Computed values

compound & space group & case & functional & remark & result & measured \\
\hline
HgBa$_2$CuO$_4$ & P4/mmm, no. 123 & - & revTPSS & - & density of electronic states g(E) within roughly 0.4 eV on either side of the Fermi level 0.102 states/eV per atom & - \\
BaLa$_3$Ag$_4$ & P4/mmm, no. 123 & neutral La-on-Ba antisite defect, calculated in a cell of 32 atoms & r2SCAN meta-GGA & - & density of electronic states g(E) within roughly 0.4 eV on either side of the Fermi level 0.917 states/eV per atom & - \\
Ti$_2$Co & I4/mcm, no. 140 & neutral Co vacancy defect, supercell of 24 atoms, under cobalt-rich conditions & r2SCAN meta-GGA & - & E$_f$ 2.19 eV & - \\
SrMg5 & P6/mmm & Ca substituting for Sr, 1 in 12 & TM & doubtful: it includes the strain energy of another functional's geometry & energy of substitution 0.21 eV & - \\
MgCd$_2$O$_3$ (100) & Cmc2$_1$, no. 36 & film thickness 15.8 Å & r²SCAN+D3(BJ) & - & EA 4.60 eV & - \\
Ti$_2$CSb (11$\bar{2}$0) & R$\bar{3}$m, no. 166 & film thickness 6.4 Å & r2SCAN meta-GGA & - & density of electronic states g(E) within roughly 0.2 eV on either side of the Fermi level 0.572 states/eV per atom & - \\
Y$_8$CoAu$_2$ & C2/m, no. 12 & - & PET-OMat-S (machine-learned potential) & - & θ$_D$ from the mean sound velocity 193.3 K & - \\
Pb2HgS3 & C2/m & (100) surface, 6.0 Å film & r²SCAN+SOC & - & valence band maximum below the vacuum level 4.66 eV & - \\
Zr$_3$AlC$_2$ MAX phase & P6$_3$/mmc, no. 194 & Ti replacing Zr (3-fold site), 1 out of 24 & PET-OMAD-S (machine-learned potential) & - & energy of substitution 0.07 eV & - \\
YHfIr$_2$ & P4/mmm, no. 123 & Na replacing Hf, 1 out of 8 & r2SCAN meta-GGA & - & energy of substitution 2.37 eV & - \\
In$_2$Ga$_5$GeP$_2$Sb$_6$ & P1, no. 1 & well-separated dopants & r2SCAN meta-GGA & - & density of electronic states g(E) within roughly 0.4 eV on either side of the Fermi level 0.142 states/eV per atom; pairwise interaction energy ΔE$_{int}$ (positive = repulsive) -0.127 eV & - \\
RuAsSe & P2$_1$/c, no. 14 & Br replacing Se, 1 out of 12 & r2SCAN meta-GGA & - & total spin moment per cell 1 μB; maximum atom-resolved spin moment 0.346 μB & - \\
Y$_3$RhPd$_2$InSn$_2$ & Cm, no. 8 & neutral Pd vacancy defect, calculated in a cell of 27 atoms & DFT (PBEsol) & - & density of electronic states g(E) within roughly 0.4 eV on either side of the Fermi level 0.555 states/eV per atom & - \\
W$_2$V$_2$S$_7$Se & Cm, no. 8 & - & HSE12s & - & maximum atom-resolved spin moment 1.193 μB & - \\
Ti$_3$NbN & Pm$\bar{3}$m, no. 221 & neutral Nb self-interstitial, calculated in a cell of 35 atoms & HISS & - & density of electronic states g(E) within roughly 0.4 eV on either side of the Fermi level 0.458 states/eV per atom & - \\
Zr$_6$GaAl & P$\bar{6}$m2, no. 187 & - & mBEEF & - & density of electronic states g(E) within roughly 0.4 eV on either side of the Fermi level 0.851 states/eV per atom & - \\
Ga$_3$As$_2$Sb & R3, no. 146 & neutral Ga vacancy defect (site 1 of 4), calculated in a cell of 24 atoms & HSE06 hybrid DFT & doubtful: the moment doesn't fit the electron count, so bands are partly filled on this k-mesh & computed gap between the highest occupied and lowest unoccupied levels 0.000 eV; total spin moment per cell 0.750 μB; maximum atom-resolved spin moment 0.111 μB & - \\
copper tetraborate & No. 63 & Al on the B site (site 2 of 2), substitution level 1/16 & r2SCAN meta-GGA & - & total spin moment per cell 4 μB; maximum atom-resolved spin moment 0.735 μB & - \\
In$_4$AlAsSb$_4$ & Imm2, no. 44 & - & revPBE0+SOC & - & computed widest band gap in the vicinity of the Fermi level 0.823 eV; computed gap between the highest occupied and lowest unoccupied levels 0.823 eV & - \\
CsRbCd$_2$Sb$_2$ & P4mm, no. 99 & - & mBEEF & - & computed VBM–CBM gap 0.00 eV & - \\
SrPdP (11$\bar{2}$0) & P6$_3$/mmc, no. 194 & film thickness 8.2 Å & DFT (PBEsol) & - & computed VBM–CBM gap 0.00 eV & - \\
Rh3Cu & I4/mmm & (100) surface, 9.3 Å film & HSE03 & doubtful: it includes the strain energy of another functional's geometry & surface energy 2.24 J m⁻² & - \\
K2NiF4-type Ca$_2$SiO$_4$ & - & - & HSE06 hybrid DFT & - & lattice parameter a 3.567 angstrom; c-axis lattice parameter 11.62 angstrom & a = 3.564, c = 11.66 Å (K2NiF4 type, synthesized at 22-26 GPa, powder X-ray diffraction) \\
MnBiS$_2$Br & C2/m, no. 12 & - & DFT-LDA & not the ground state & maximum atom-resolved spin moment 4.266 μB & - \\